Computed values

According to r²SCAN, CsAsS$_2$ (space group #15) has a calculated band gap of 2.19 eV.